Calculated properties

Within PBEsol on HSE06 geometries, an interstitial nitrogen atom (N_i) in bixbyite indium oxide (charge +2, spin 1/2, about C1 symmetry, nucleus: N with 2 O at 1.34 Å and 1 In at 2.29 Å, part of the defect and with the most spin) is found to have an isotropic hyperfine parameter A_iso of ¹⁴N of 24.9 MHz, a dipolar hyperfine coupling T of ¹⁴N (A∥ = A_iso + 2T) of 34.7 MHz, a quadrupolar coupling constant CQ for nitrogen-14 of 4.73 MHz and a site spin magnetisation (Voronoi-cell integration) of 0.579 electrons.
gaseous SnMeI3 (name: triiodo(methyl)tin) was studied in binary-encounter-Bethe (BEB) theory on G0W0 levels//ωB97X-D3(BJ) (remark: this method missed its lab check), where its maximum of the total ionization cross section σ_ion(E) for electron collisions equals 23.7 Å².